First-principles data

SOGGA predicts that SrAuSn3 (I4mm) has an electronic density of states near the Fermi level (within about 0.2 eV) of 0.289 states/eV per atom. r²SCAN predicts that rhombohedral ZnPt₃CaSr (R3m) (+0.75% uniaxial strain parallel to [11̄00]) has an electronic density of states near the Fermi level (within about 0.2 eV) of 0.279 states/eV per atom, an E_strained − E_unstrained of 0.521 meV atom⁻¹ and a uniaxial stress (tension positive) of 1.159 GPa. WC predicts that cubic AgPtY₂ (Fm3̄m) has an electronic density of states near the Fermi level (within about 0.2 eV) of 0.669 states/eV per atom, a mean Fermi velocity ⟨vF⟩ of 5.216 10⁵ m/s, a Voigt–Reuss–Hill shear modulus of 33.37 GPa, an E_Hill of 90.02 GPa, an elastic stiffness c11 of 138.9 GPa and an elastic stiffness c12 of 79.44 GPa. PBEsol gives Zn2P (Fm-3m) an electronic density of states near the Fermi level (within about 0.2 eV) of 0.533 states/eV per atom, a mean Fermi velocity ⟨vF⟩ of 7.534 10⁵ m/s, a ħω_p (directional average) of 7.398 eV and a directionally averaged resistivity–mean free path product of 7.531 10⁻¹⁶ Ω m². WC predicts that Y3Mg2Al (P4/mmm) (on the lattice of Y3Ag2Al) has an electronic density of states near the Fermi level (within about 0.2 eV) of 0.939 states/eV per atom. LDA predicts that B2 AlNi (Pm3̄m) (+1% uniaxial strain parallel to [110]) has an electronic density of states near the Fermi level (within about 0.2 eV) of 0.398 states/eV per atom, a mean Fermi velocity ⟨vF⟩ of 7.242 10⁵ m/s, an E_strained − E_unstrained of 0.992 meV atom⁻¹ and a uniaxial stress (tension positive) of 2.687 GPa. HISS predicts that CdRhNiPb (F-43m) has an electronic density of states near the Fermi level (within about 0.2 eV) of 0.413 states/eV per atom and a mean Fermi velocity ⟨vF⟩ of 8.305 10⁵ m/s. WC predicts that L12 FePt3 (Pm-3m) (+1.6% biaxial strain in the (001) plane) (remark: not the ground state) has an electronic density of states near the Fermi level (within about 0.2 eV) of 1.151 states/eV per atom, a mean Fermi velocity ⟨vF⟩ of 3.006 10⁵ m/s, a spin polarization near the Fermi level of -38.23 % and a maximum atom-resolved spin moment of 3.170 μB. Experimentally, unstrained FePt3 (Cu3Au type, Pm-3m) has an ordered moment of 3.3 μB (for Fe, 0 K, saturation moment). LDA predicts that B2 AlRh (ε_biax = +1% in the (111) plane) has an electronic density of states near the Fermi level (within about 0.2 eV) of 0.295 states/eV per atom, a mean Fermi velocity ⟨vF⟩ of 5.386 10⁵ m/s, an E_strained − E_unstrained of 3.288 meV atom⁻¹ and a direction-averaged in-plane stress σip (positive for tension) of 4.092 GPa. HSE12 predicts that RuPt (P4/nmm) has an electronic density of states near the Fermi level (within about 0.2 eV) of 0.514 states/eV per atom and a mean Fermi velocity ⟨vF⟩ of 8.460 10⁵ m/s. TM gives hexagonal Al₂CuRhTi₂ (P6̄m2) an electronic density of states near the Fermi level (within about 0.2 eV) of 0.837 states/eV per atom. LDA predicts that tetragonal Ag₂Zr₂Ca (I4/mmm) (at the lattice parameters of CaZr₂Pt₂) has an electronic density of states near the Fermi level (within about 0.2 eV) of 1.310 states/eV per atom. EV93 predicts that monoclinic WP₂ (+3.6% [100]/[010] shear strain) has an electronic density of states near the Fermi level (within about 0.2 eV) of 0.292 states/eV per atom. revTPSS gives orthorhombic Pt₂Sc₂Mg (Immm) an electronic density of states near the Fermi level (within about 0.2 eV) of 0.723 states/eV per atom. r²SCAN-L gives PdSnBi2 (Cmmm) an electronic density of states near the Fermi level (within about 0.2 eV) of 0.605 states/eV per atom. PBEsol gives CrAgTe4 (P2/m) (remark: not the ground state) an electronic density of states near the Fermi level (within about 0.2 eV) of 0.422 states/eV per atom, a spin polarization near the Fermi level of -17.86 %, a Voigt–Reuss–Hill shear modulus of 17.78 GPa, an E_Hill of 45.82 GPa, a maximum atom-resolved spin moment of 2.733 μB and a Poisson's ratio (Voigt–Reuss–Hill average) of 0.289. HSE06 gives tetragonal Ni₂LaGe₂ (I4/mmm) an electronic density of states near the Fermi level (within about 0.2 eV) of 0.521 states/eV per atom. r²SCAN+rVV10+SOC predicts that Lu2RuNi3 (R-3m) (-1.2% biaxial strain in the (10-10) plane) has an electronic density of states near the Fermi level (within about 0.2 eV) of 0.894 states/eV per atom. PBEsol predicts that tetragonal Pd₅ScS (P4/mmm) (remark: doubtful: the average over energy may be far from the value at the Fermi level itself, and can even change the other way) has an electronic density of states near the Fermi level (within about 0.2 eV) of 0.459 states/eV per atom. HSE12 gives L10 CuAu (P4/mmm) (-2.4% uniaxial strain parallel to [001]) an electronic density of states near the Fermi level (within about 0.2 eV) of 0.196 states/eV per atom. LDA predicts that AgCuAl (Fmmm) has an electronic density of states near the Fermi level (within about 0.2 eV) of 0.318 states/eV per atom. LDA gives In3AlTe6 (Cm) an electronic density of states near the Fermi level (within about 0.2 eV) of 0.317 states/eV per atom. SCAN predicts that orthorhombic Si₂Ge₃C (Imm2) (ε_biax = +0.5% in the (001) plane) has an electronic density of states near the Fermi level (within about 0.2 eV) of 0.026 states/eV per atom. HSE12s gives V6GeSi (Pm-3) an electronic density of states near the Fermi level (within about 0.2 eV) of 1.153 states/eV per atom.